Calculated properties

When the anti-CdCl2-type Cs2O (11-20) surface (film thickness 14.4 Å) is calculated with HSE06@PBE, the ionization energy is 3.27 eV. We ran rVV10 on SnGeBi2Sb2S8 (R3m) and found that its ΔEf is -0.45 eV/atom. We ran LDA on the InN (110) surface (F-43m) (film thickness 14.1 Å) and found that its ionization energy is 5.52 eV. We ran PBE+D2 on Si2Sb3AsO14 (P3) (remark: doubtful: it includes the strain energy of another functional's geometry) and found that its ΔEf is -1.46 eV/atom. When the TaWN2 (100) surface (Imm2) (film thickness 4.4 Å) is calculated with r2SCAN, the work function φ is 4.22 eV. When the SrPd2As2 (100) surface (P4/nmm) (film thickness 9.0 Å) is calculated with PBE, the work function φ is 3.95 eV. When the (0001) surface of InGaO3 (R-3) (18.8 Å film) is calculated with PBEsol, the mean NN distance is 1.988 Å, the z_max − z_min of the slab's atomic positions is 16.73 Å and the shortest interatomic contact is 1.918 Å. When a two-dimensional crystal of tetragonal AgI (1L nanosheet) is calculated with r²SCAN+rVV10, the ionization energy is 5.94 eV. We ran PBE on Ge3N4 (I-43d) and found that its unit-cell edge length a is 6.878 Å. When a sheet of In3AlGa2S3Se3 (Cm) (3 layers) is calculated with PBE0@PBE (remark: doubtful: differences from other cells or methods may come from unequal k-meshes, smearings or other settings), the computed smallest direct gap is 2.231 eV. When the D022 VAl3 (100) surface (film thickness 7.5 Å) is calculated with PBE, the mean NN distance is 2.665 Å, the z_max − z_min of the slab's atomic positions is 5.814 Å and the shortest interatomic contact is 2.603 Å. We ran r2SCAN on NiCuSb2 (P-3m1) and found that its D(E) averaged from about 0.4 eV below to about 0.4 eV above EF is 0.375 states/eV per atom. We ran LDA on CsRbSnBr2Cl4 (I-4m2) (remark: doubtful) and found that its directionally averaged hole effective mass (harmonic mean) is 1.048 m_e. We ran PBEsol on ordered Sn0.375Si0.625 (P1) and found that its mean atomic volume is 24.9 Å³ per atom. When a two-dimensional crystal of ordered Mg0.5Cd0.5I2 (C2/m) (thickness of 2 layers) is calculated with r²SCAN+D4, the ionization energy is 6.62 eV. When a neutral P vacancy in Si2P2O (Cmc2_1) (supercell size: 30 atoms, reference: pure elements) is calculated with LDA (remark: doubtful: it includes the strain energy of another functional's geometry), the formation energy is 3.20 eV.